formula; symmetry; functional; mean atomic volume [Å3/atom]
Mg3YTe4; Cmmm; DFT-PBEsol; 26.8